Computed values

Formula, System, Theory, Remark, Result
amorphous InGaZnO4 cooled from the melt at 3 K/ps, "O atom (bonded to 2 In, 1 Ga and 1 Zn; 2.53 Å from the defect) at interstitial H (charge -1; as H on metal; nearest metals Zn at 1.8 Å, In at 1.9 Å, Zn at 2.5 Å, In at 3.4 Å and Zn at 3.5 Å)", LAK on r2SCAN geometries, such values missed their lab check; a learned potential made the glass; usually not the lowest form at this charge; includes a lasting rearrangement of the glass, ¹⁷O quadrupole coupling C_Q (eQV_zz/h) 2.41 MHz
"In-Ga-Zn oxide (amorphous, 2:1:1 metal atomic ratio)", "O atom (bonded to 1 In, 2 Ga and 1 Zn; 3.44 Å from the defect) at an O vacancy (charge +2; the missing O was bonded to 2 Ga and 1 Zn; nearest metals Zn at 2.0 Å, Ga at 2.2 Å, Ga at 2.3 Å, Ga at 2.5 Å and Ga at 3.3 Å)", HSE06 on r2SCAN geometries, such values missed their lab check; a learned potential made the glass, ¹⁷O quadrupole coupling C_Q (eQV_zz/h) 1.90 MHz
amorphous In-Ga-Zn oxide (In:Ga:Zn = 1:1:2), "O atom (bonded to 2 In, 1 Ga and 1 Zn; 2.39 Å from the defect) at an O vacancy holding one H (charge +1; as H on metal; the missing O was bonded to 1 In, 1 Ga and 1 Zn; nearest metals Ga at 1.6 Å, In at 2.1 Å, Zn at 2.4 Å, Zn at 3.2 Å and Zn at 3.3 Å)", r2SCAN, such values missed their lab check; a learned potential made the glass, ¹⁷O quadrupole coupling C_Q (eQV_zz/h) -3.46 MHz; quadrupole asymmetry parameter η 0.66
"In-Ga-Zn oxide (amorphous, 1:3:2 metal atomic ratio)", "O atom (bonded to 3 Ga; 3.93 Å from the defect) at interstitial H (charge +1; as a hydroxyl; nearest metals Zn at 2.5 Å, In at 2.5 Å, Ga at 2.5 Å, Zn at 2.6 Å and In at 2.7 Å)", LAK on r2SCAN geometries, such values missed their lab check; a learned potential made the glass, ¹⁷O quadrupole coupling C_Q (eQV_zz/h) 4.97 MHz
a-Ga2O3, "O atom (bonded to 3 Ga; 2.40 Å from the defect) at an O vacancy (charge 0; the missing O was bonded to 4 Ga; nearest metals Ga at 1.4 Å, Ga at 2.0 Å, Ga at 2.1 Å, Ga at 2.2 Å and Ga at 3.4 Å)", HSE06 on r2SCAN geometries, such values missed their lab check; a learned potential made the glass, ¹⁷O quadrupole coupling C_Q (eQV_zz/h) 4.88 MHz
amorphous In-Ga-Zn oxide (In:Ga:Zn = 3:1:2), "O atom (bonded to 2 In and 2 Zn; 3.52 Å from the defect) at an O vacancy holding one H (charge -1; as H on metal; the missing O was bonded to 1 In, 1 Ga and 2 Zn; nearest metals Zn at 1.9 Å, Ga at 1.9 Å, Zn at 2.4 Å, In at 3.2 Å and Ga at 3.4 Å)", r2SCAN, "such values missed their lab check; a learned potential made the glass; it may ionize in a larger cell; metals trap two of the electrons, and in HSE06 such forms are almost never as stable as charge +1", ¹⁷O quadrupole coupling C_Q (eQV_zz/h) -1.62 MHz; quadrupole asymmetry parameter η 0.76
"In-Ga-Zn oxide (amorphous, 10:1:1 metal atomic ratio)", "O atom (bonded to 4 In; 2.60 Å from the defect) at an O vacancy holding one H (charge +1; as H on metal; the missing O was bonded to 4 In; nearest metals In at 2.2 Å, In at 2.2 Å, In at 2.5 Å, In at 3.1 Å and Zn at 3.4 Å)", LAK on r2SCAN geometries, "such values missed their lab check; a learned potential made the glass; the sign means little, as η is near 1", ¹⁷O quadrupole coupling C_Q (eQV_zz/h) -1.18 MHz
amorphous In-Ga-Zn oxide (In:Ga:Zn = 2:1:2), "O atom (bonded to 2 In and 2 Zn; 2.86 Å from the defect) at an O vacancy holding one H (charge +1; as H on metal; the missing O was bonded to 3 In and 1 Ga; nearest metals Ga at 1.9 Å, In at 2.2 Å, In at 2.4 Å, In at 2.5 Å and Ga at 3.4 Å)", LAK on r2SCAN geometries, such values missed their lab check; a learned potential made the glass, ¹⁷O quadrupole coupling C_Q (eQV_zz/h) 2.53 MHz
"In-Ga-Zn oxide (amorphous, 5:1:6 metal atomic ratio)", "O atom (bonded to 2 In and 1 Zn; 3.26 Å from the defect) at interstitial H (charge -1; as H on metal; nearest metals Zn at 1.6 Å, In at 2.0 Å, Zn at 3.0 Å, Ga at 3.1 Å and Zn at 3.2 Å)", LAK on r2SCAN geometries, such values missed their lab check; a learned potential made the glass; usually not the lowest form at this charge, ¹⁷O quadrupole coupling C_Q (eQV_zz/h) 3.40 MHz